DFT results

When tetragonal DyBi2O4Cl (space group P4/mmm) is calculated with DFT (r2SCAN), the average LO phonon energy is 47 meV.